rearranged form of fluorinated wurtzite ZnO(10-10), with F, recoil ejection of F from the surface, topmost F, bonded to 2 Zn atoms of the slab, initial velocity along the outward normal, 1.34 nm² supercell, T = 0 K
functional: DFT-r2SCAN
mean F-Zn bond length between it and the substrate before the kick: 1.94 Å
q_Bader of the kicked F (before the kick): -0.74 e
mean Bader charge ⟨q_Zn⟩ of its bonding partners before the recoil: 1.42 e